Simulation summary

Task: estimate the LDA result for an Au-on-Zn substitution in wurtz-kesterite Li₂ZnSnS₄ (25% Au).
Answer: net μ_spin per cell 0.997 μB and largest local magnetic moment (spin contribution) 0.255 μB